DFT results

* a-In–Ga–Zn–O with cation ratio In:Ga:Zn = 1:2:1, Ga atom (bonded to 4 O; 2.92 Å from the defect) at interstitial H (charge +1; as a hydroxyl; nearest metals Zn at 2.3 Å, In at 2.4 Å, Ga at 2.6 Å, In at 2.6 Å and Ga at 2.8 Å): r2SCAN meta-GGA (remark: such values missed their lab check; a learned potential made the glass) ⁷¹Ga quadrupole coupling C_Q (eQV_zz/h) 14.4 MHz, EFG asymmetry parameter η 0.54
* a-In-Ga-O (cation ratio In:Ga = 1:2), Ga atom (bonded to 4 O; 2.21 Å from the defect) at interstitial H (charge +1; as a hydroxyl; nearest metals Ga at 2.2 Å, Ga at 2.4 Å, Ga at 2.7 Å, Ga at 2.7 Å and Ga at 2.8 Å): r2SCAN meta-GGA (remark: such values missed their lab check; a learned potential made the glass; includes a lasting rearrangement of the glass) ⁷¹Ga quadrupole coupling C_Q (eQV_zz/h) -15.5 MHz, EFG asymmetry parameter η 0.29
* non-crystalline Ga2O3, Ga atom (bonded to 4 O; 2.29 Å from the defect) at interstitial H (charge +1; as a hydroxyl; nearest metals Ga at 2.3 Å, Ga at 2.4 Å, Ga at 2.4 Å, Ga at 2.5 Å and Ga at 2.9 Å): LAK on r2SCAN geometries (remark: such values missed their lab check; a learned potential made the glass) ⁷¹Ga quadrupole coupling C_Q (eQV_zz/h) -12.5 MHz
* a-In–Ga–Zn–O with cation ratio In:Ga:Zn = 1:1:2, Ga atom (bonded to 4 O; 2.88 Å from the defect) at an O vacancy (charge +2; the missing O was bonded to 1 Ga and 3 Zn; nearest metals Zn at 2.1 Å, Zn at 2.3 Å, Ga at 2.9 Å, Zn at 2.9 Å and Zn at 3.4 Å): r2SCAN meta-GGA (remark: such values missed their lab check; a learned potential made the glass) ⁷¹Ga quadrupole coupling C_Q (eQV_zz/h) 30.4 MHz, EFG asymmetry parameter η 0.60
* amorphous In-Ga oxide (In:Ga = 1:5), Ga atom (bonded to 4 O at 1.84 to 1.92 Å), defect-free, quenched sample 5: r2SCAN meta-GGA (remark: such values missed their lab check; a learned potential made the glass) ⁷¹Ga quadrupole coupling C_Q (eQV_zz/h) 20.1 MHz, EFG asymmetry parameter η 0.66
* a-In–Ga–Zn–O with cation ratio In:Ga:Zn = 1:4:1, Ga atom (bonded to 5 O; 2.87 Å from the defect) at an O vacancy holding two H (charge 0; as two H on metals; the missing O was bonded to 1 In, 1 Ga and 1 Zn; nearest metals Zn at 2.1 Å, Ga at 2.2 Å, In at 2.6 Å, Ga at 2.8 Å and Zn at 3.1 Å): LAK on r2SCAN geometries (remark: such values missed their lab check; a learned potential made the glass) ⁷¹Ga quadrupole coupling C_Q (eQV_zz/h) 23.4 MHz
* non-crystalline InGaZnO4, Ga atom (bonded to 5 O; 3.64 Å from the defect) at an O vacancy holding one H (charge -1; as H on metal; the missing O was bonded to 1 In, 2 Ga and 1 Zn; nearest metals Zn at 1.9 Å, Ga at 1.9 Å, In at 2.5 Å, Ga at 2.9 Å and Ga at 3.1 Å): r2SCAN meta-GGA (remark: such values missed their lab check; a learned potential made the glass; it may ionize in a larger cell; metals trap two of the electrons, and in HSE06 such forms are almost never as stable as charge +1; includes a lasting rearrangement of the glass) ⁷¹Ga quadrupole coupling C_Q (eQV_zz/h) -6.2 MHz, EFG asymmetry parameter η 0.41
* a-In–Ga–Zn–O with cation ratio In:Ga:Zn = 3:2:1, Ga atom (bonded to 5 O at 1.85 to 2.07 Å), defect-free, quenched sample 5: r2SCAN meta-GGA (remark: such values missed their lab check; a learned potential made the glass) ⁷¹Ga quadrupole coupling C_Q (eQV_zz/h) 20.1 MHz, EFG asymmetry parameter η 0.69